Calculated properties

formula	case	theory	remark	result
H-terminated Ge(001)-(2×1) under −1.5% biaxial strain	reaction H* + H* → H2(g) (recombinative desorption) at the two atoms of one dimer (Ge-H and Ge-H), periodic surface cell, 2.48 nm²	transition-state theory on rev-vdW-DF2//r2SCAN+rVV10	r2SCAN+rVV10 missed its lab check on barriers	log10 of the rate constant of crossing the barrier in s⁻¹ (300 °C) -2.0; log10 of the rate constant of crossing the barrier in s⁻¹ (400 °C) 0.4; log10 of the rate constant of crossing the barrier in s⁻¹ (500 °C) 2.1
Mo(110) with 3.6 F per nm² on its terrace	etch step *MoO + *F → MoOF(g) (the Mo is an adatom, and takes F from the terrace), 1.12 nm² cell	transition-state theory on rev-vdW-DF2//r2SCAN+rVV10	not checked against measurements; the products lie above the transition state	log10 of the rate constant of crossing the barrier in s⁻¹ (25 °C) 8.0; log10 of the rate constant of crossing the barrier in s⁻¹ (250 °C) 10.1; log10 of the rate constant of crossing the barrier in s⁻¹ (600 °C) 11.2